With harmonic transition-state theory on rev-vdW-DF2, we obtain for the splitting of surface-bound CH3N into surface-bound CH3 and one nitrogen adatom on the molybdenum/silicon-terminated (110) face of tetragonal MoSi2 (remark: this method missed its lab check on barriers) a log10 of the forward rate constant in s⁻¹ at 200 °C of -2.8, a log10 of the forward rate constant in s⁻¹ at 300 °C of -0.1, a log10 of the forward rate constant in s⁻¹ at 400 °C of 1.8 and a log10 of the backward rate constant in site⁻¹ s⁻¹ at 300 °C and unit coverages of -0.1.
With harmonic transition-state theory on optB88-vdW//rev-vdW-DF2, we obtain for CHCHCCHC* → CHCHCCC* + H* on Al/Cu-terminated η2-CuAl(001) (axes b < c < a) (remark: the same calculation in rev-vdW-DF2 missed its lab check on barriers) a log10 of the forward rate constant in s⁻¹ at 200 °C of -0.8, a log10 of the forward rate constant in s⁻¹ at 300 °C of 1.7, a log10 of the forward rate constant in s⁻¹ at 400 °C of 3.5 and a log10 of the backward rate constant in site⁻¹ s⁻¹ at 300 °C and unit coverages of 2.9.